DFT-r2SCAN predicts that tetragonal intermetallic RuZn2 (#141) has a partial DOS of Ru 4d states at EF per eV and Ru atom of 0.73 and a partial DOS of Zn 3d states at EF per eV and Zn atom of 0.011.
DFT-r2SCAN gives tetragonal intermetallic Ca2CuIn8 (#123) a partial DOS of Ca 3d states at EF per eV and Ca atom of 0.39, a partial DOS of Cu 3d states at EF per eV and Cu atom of 0.12, a partial DOS of In 5s states at EF per eV and In atom of 0.096 and a partial DOS of In 5p states at EF per eV and In atom of 0.32.
DFT-r2SCAN predicts that orthorhombic radium chromium nitride (RaCrN2) (#64) has a partial DOS of Ra 6d states at EF per eV and Ra atom of 0.053, a partial DOS of Cr 3d states at EF per eV and Cr atom of 0.43 and a partial DOS of N 2p states at EF per eV and N atom of 0.070.
DFT-r2SCAN gives Ba3Au2Sn7 (Cmmm) a partial DOS of Ba 5d states at EF per eV and Ba atom of 0.40, a partial DOS of Au 5d states at EF per eV and Au atom of 0.096, a partial DOS of Sn 5s states at EF per eV and Sn atom of 0.063 and a partial DOS of Sn 5p states at EF per eV and Sn atom of 0.42.
DFT-r2SCAN predicts that hexagonal intermetallic Gd3NiGa5 (#189) has a partial DOS of Gd 5d states at EF per eV and Gd atom of 0.38, a partial DOS of Gd 4f states at EF per eV and Gd atom of 0.020, a partial DOS of Ni 3d states at EF per eV and Ni atom of 0.17, a partial DOS of Ga 4s states at EF per eV and Ga atom of 0.017 and a partial DOS of Ga 4p states at EF per eV and Ga atom of 0.14.
DFT-r2SCAN gives hexagonal titanium antimonide (TiSb) (#194) a partial DOS of Ti 3d states at EF per eV and Ti atom of 0.92, a partial DOS of Sb 5s states at EF per eV and Sb atom of 0.002 and a partial DOS of Sb 5p states at EF per eV and Sb atom of 0.039.
DFT-r2SCAN predicts that tetragonal barium magnesium germanide (BaMgGe) (#129) has a partial DOS of Ba 5d states at EF per eV and Ba atom of 0.074, a partial DOS of Ge 4s states at EF per eV and Ge atom of 0.001 and a partial DOS of Ge 4p states at EF per eV and Ge atom of 0.14.
r2SCAN+rVV10 predicts that monoclinic hafnium niobium selenide (HfNbSe4) (#12) has a partial DOS of Hf 5d states at EF per eV and Hf atom of 0.34, a partial DOS of Nb 4d states at EF per eV and Nb atom of 1.31 and a partial DOS of Se 4p states at EF per eV and Se atom of 0.15.
r2SCAN+rVV10 gives BiTe (P-3m1) a partial DOS of Bi 6s states at EF per eV and Bi atom of 0.001, a partial DOS of Bi 6p states at EF per eV and Bi atom of 0.029, a partial DOS of Te 5s states at EF per eV and Te atom of 0.004 and a partial DOS of Te 5p states at EF per eV and Te atom of 0.006.
DFT-r2SCAN predicts that orthorhombic intermetallic Y2CoNi (#38) has a partial DOS of Y 4d states at EF per eV and Y atom of 0.57, a partial DOS of Co 3d states at EF per eV and Co atom of 0.46 and a partial DOS of Ni 3d states at EF per eV and Ni atom of 0.31.
DFT-r2SCAN predicts that tetragonal calcium aluminum germanide (CaAl3Ge) (#107) has a partial DOS of Ca 3d states at EF per eV and Ca atom of 0.54, a partial DOS of Al 3p states at EF per eV and Al atom of 0.29, a partial DOS of Ge 4s states at EF per eV and Ge atom of 0.20 and a partial DOS of Ge 4p states at EF per eV and Ge atom of 0.30.
r2SCAN+rVV10 predicts that hexagonal intermetallic BaPtBi (#187) has a partial DOS of Ba 5d states at EF per eV and Ba atom of 0.39, a partial DOS of Pt 5d states at EF per eV and Pt atom of 0.51, a partial DOS of Bi 6s states at EF per eV and Bi atom of 0.026 and a partial DOS of Bi 6p states at EF per eV and Bi atom of 0.90.
DFT-r2SCAN gives tetragonal intermetallic Ni2Rh3Ir (#123) a partial DOS of Ni 3d states at EF per eV and Ni atom of 1.02, a partial DOS of Rh 4d states at EF per eV and Rh atom of 0.92 and a partial DOS of Ir 5d states at EF per eV and Ir atom of 0.96.
DFT-r2SCAN predicts that orthorhombic titanium copper boride (Ti2CuB2) (#65) has a partial DOS of Ti 3d states at EF per eV and Ti atom of 0.63, a partial DOS of Cu 3d states at EF per eV and Cu atom of 0.16 and a partial DOS of B 2p states at EF per eV and B atom of 0.087.
r2SCAN+rVV10 gives Cu3SbTe4 (Pmn21) a partial DOS of Cu 3d states at EF per eV and Cu atom of 0.21, a partial DOS of Sb 5s states at EF per eV and Sb atom of 0.24, a partial DOS of Sb 5p states at EF per eV and Sb atom of 0.081, a partial DOS of Te 5s states at EF per eV and Te atom of 0.011 and a partial DOS of Te 5p states at EF per eV and Te atom of 0.49.
DFT-r2SCAN gives tetragonal nickel tin arsenide (Ni5SnAs) (#123) a partial DOS of Ni 3d states at EF per eV and Ni atom of 0.74, a partial DOS of Sn 5s states at EF per eV and Sn atom of 0.028, a partial DOS of Sn 5p states at EF per eV and Sn atom of 0.47, a partial DOS of As 4s states at EF per eV and As atom of 0.061 and a partial DOS of As 4p states at EF per eV and As atom of 0.35.
DFT-r2SCAN predicts that rhombohedral intermetallic Sr3Ag7Zn2 (#166) has a partial DOS of Sr 4d states at EF per eV and Sr atom of 0.92, a partial DOS of Ag 4d states at EF per eV and Ag atom of 0.063 and a partial DOS of Zn 3d states at EF per eV and Zn atom of 0.008.
DFT-r2SCAN gives trigonal lithium barium rhodium arsenide (LiBaRh2As2) (#164) a partial DOS of Ba 5d states at EF per eV and Ba atom of 0.47, a partial DOS of Rh 4d states at EF per eV and Rh atom of 0.57, a partial DOS of As 4s states at EF per eV and As atom of 0.034 and a partial DOS of As 4p states at EF per eV and As atom of 0.36.
DFT-r2SCAN gives monoclinic intermetallic Ni13Ga9 (#12) a partial DOS of Ni 3d states at EF per eV and Ni atom of 0.53, a partial DOS of Ga 4s states at EF per eV and Ga atom of 0.038 and a partial DOS of Ga 4p states at EF per eV and Ga atom of 0.26.
DFT-r2SCAN gives tetragonal intermetallic HoAu4 (#87) a partial DOS of Ho 5d states at EF per eV and Ho atom of 0.58 and a partial DOS of Au 5d states at EF per eV and Au atom of 0.052.
DFT-r2SCAN predicts that hexagonal intermetallic Ba3Sr3AgIn2 (#189) has a partial DOS of Ba 5d states at EF per eV and Ba atom of 0.91, a partial DOS of Sr 4d states at EF per eV and Sr atom of 0.47, a partial DOS of Ag 4d states at EF per eV and Ag atom of 0.017, a partial DOS of In 5s states at EF per eV and In atom of 0.028 and a partial DOS of In 5p states at EF per eV and In atom of 0.89.
r2SCAN+rVV10 gives orthorhombic Ba2TeSe3 (#71) a partial DOS of Ba 5d states at EF per eV and Ba atom of 0.013, a partial DOS of Te 5s states at EF per eV and Te atom of 0.019, a partial DOS of Te 5p states at EF per eV and Te atom of 0.49 and a partial DOS of Se 4p states at EF per eV and Se atom of 0.10.
DFT-r2SCAN gives tetragonal intermetallic Ti2Ir2Sn (#127) a partial DOS of Ti 3d states at EF per eV and Ti atom of 0.24, a partial DOS of Ir 5d states at EF per eV and Ir atom of 0.083, a partial DOS of Sn 5s states at EF per eV and Sn atom of 0.030 and a partial DOS of Sn 5p states at EF per eV and Sn atom of 0.10.
DFT-r2SCAN predicts that orthorhombic intermetallic Gd3In5 (#63) has a partial DOS of Gd 5d states at EF per eV and Gd atom of 0.79, a partial DOS of Gd 4f states at EF per eV and Gd atom of 0.040, a partial DOS of In 5s states at EF per eV and In atom of 0.034 and a partial DOS of In 5p states at EF per eV and In atom of 0.29.
DFT-r2SCAN predicts that orthorhombic intermetallic TiNiRuPt (#47) has a partial DOS of Ti 3d states at EF per eV and Ti atom of 0.44, a partial DOS of Ni 3d states at EF per eV and Ni atom of 0.79, a partial DOS of Ru 4d states at EF per eV and Ru atom of 1.37 and a partial DOS of Pt 5d states at EF per eV and Pt atom of 0.46.
DFT-r2SCAN predicts that Ba7Pd4Au (Cm) has a partial DOS of Ba 5d states at EF per eV and Ba atom of 0.61, a partial DOS of Pd 4d states at EF per eV and Pd atom of 0.046 and a partial DOS of Au 5d states at EF per eV and Au atom of 0.014.
DFT-r2SCAN gives cubic intermetallic Sc12Ni6Sn (#204) a partial DOS of Sc 3d states at EF per eV and Sc atom of 1.13, a partial DOS of Ni 3d states at EF per eV and Ni atom of 0.49, a partial DOS of Sn 5s states at EF per eV and Sn atom of 0.011 and a partial DOS of Sn 5p states at EF per eV and Sn atom of 0.28.
DFT-r2SCAN gives hexagonal intermetallic Mg5Ga5Sn (#187) a partial DOS of Ga 4s states at EF per eV and Ga atom of 0.080, a partial DOS of Ga 4p states at EF per eV and Ga atom of 0.26, a partial DOS of Sn 5s states at EF per eV and Sn atom of 0.019 and a partial DOS of Sn 5p states at EF per eV and Sn atom of 0.57.
DFT-r2SCAN predicts that orthorhombic intermetallic CoRh14Pt (#38) has a partial DOS of Co 3d states at EF per eV and Co atom of 1.13, a partial DOS of Rh 4d states at EF per eV and Rh atom of 1.30 and a partial DOS of Pt 5d states at EF per eV and Pt atom of 0.78.
DFT-r2SCAN predicts that Ti3V2As3 (P63/mcm) has a partial DOS of Ti 3d states at EF per eV and Ti atom of 1.09, a partial DOS of V 3d states at EF per eV and V atom of 0.75, a partial DOS of As 4s states at EF per eV and As atom of 0.009 and a partial DOS of As 4p states at EF per eV and As atom of 0.082.
r2SCAN+rVV10 gives monoclinic nickel platinum telluride (Ni2PtTe6) (#12) a partial DOS of Ni 3d states at EF per eV and Ni atom of 0.61, a partial DOS of Pt 5d states at EF per eV and Pt atom of 0.23, a partial DOS of Te 5s states at EF per eV and Te atom of 0.028 and a partial DOS of Te 5p states at EF per eV and Te atom of 0.40.
r2SCAN+rVV10 predicts that maslovite (BiPtTe) has a partial DOS of Bi 6s states at EF per eV and Bi atom of 0.084, a partial DOS of Bi 6p states at EF per eV and Bi atom of 0.28, a partial DOS of Pt 5d states at EF per eV and Pt atom of 0.44, a partial DOS of Te 5s states at EF per eV and Te atom of 0.042 and a partial DOS of Te 5p states at EF per eV and Te atom of 0.46.